Task: estimate the DFT-PBEsol result for orthorhombic intermetallic Ti2FeCo2 (Immm, orthorhombic) (under uniaxial strain of +2% in the [001] direction).
Answer: volume 12.8 Å³ per atom

Q: What does v2-sregTM give for Rb2UBr6 (Fm-3m) (+3% biaxial strain in the (001) plane) (remark: doubtful)?
A: The electronic DOS in a window of about ±0.2 eV centered on the Fermi energy is 1.026 states/eV per atom and the spin polarization near E_F is 100 %.

Q: What does BLYP give for tetragonal intermetallic RuCu5 (P4/mmm, tetragonal) (remark: doubtful: it includes the strain energy of another functional's geometry)?
A: The formation energy from the elements is 0.16 eV atom⁻¹.

Task: estimate the DFT (r2SCAN) result for monoclinic strontium tantalum niobium oxide SrTa2Nb2O11 (Cm, monoclinic) (remark: doubtful).
Answer: harmonic average of the effective mass of holes over crystal directions 4.476 m0

Task: estimate the DFT (LDA) result for Pb3SnS4 (Pm-3m).
Answer: v_L (polycrystal) 3.935 km s⁻¹, S-wave velocity of the polycrystalline material 2.185 km s⁻¹ and Debye temperature (elastic) 247.9 K

Task: estimate the DFT-PBEsol result for trigonal intermetallic Ti2Nb2Cu3 (P3m1, trigonal).
Answer: electronic DOS in a window of about ±0.2 eV centered on the Fermi energy 1.090 states/eV per atom

Task: estimate the DFT (r2SCAN) result for orthorhombic intermetallic Mn2Fe3Pt2Co (Pmm2, orthorhombic) (remark: doubtful: it relaxed to a cell whose proportions differ from the given one's by over 8%).
Answer: electronic DOS in a window of about ±0.2 eV centered on the Fermi energy 0.406 states/eV per atom, spin polarization near E_F -28.88 % and largest atomic spin magnetic moment 3.854 μ_B

Task: estimate the DFT (r2SCAN) result for huanzalaite (magnesium tungstate) (+1% (001) biaxial strain).
Answer: E(ε) − E(0) 1.565 meV atom⁻¹ and direction-averaged in-plane stress σ_ip (positive for tension) 2.595 GPa

Task: estimate the HSE12s result for AgCu4Sn (F-43m).
Answer: electronic DOS in a window of about ±0.2 eV centered on the Fermi energy 0.323 states/eV per atom

Task: estimate the DFT (r2SCAN) result for rhombohedral Al1 B2 La1 O6 (R-3, rhombohedral).
Answer: harmonic average of the effective mass of holes over crystal directions 2.495 m0

Task: estimate the hybrid DFT (HSE06) result for trigonal intermetallic Rh2In3 (P-3m1, trigonal).
Answer: electronic DOS in a window of about ±0.2 eV centered on the Fermi energy 0.523 states/eV per atom

Task: estimate the DFT (r2SCAN) result for monoclinic tin cadmium oxide SnCdO2 (P21/m, monoclinic).
Answer: harmonic average of the effective mass of holes over crystal directions 0.872 m0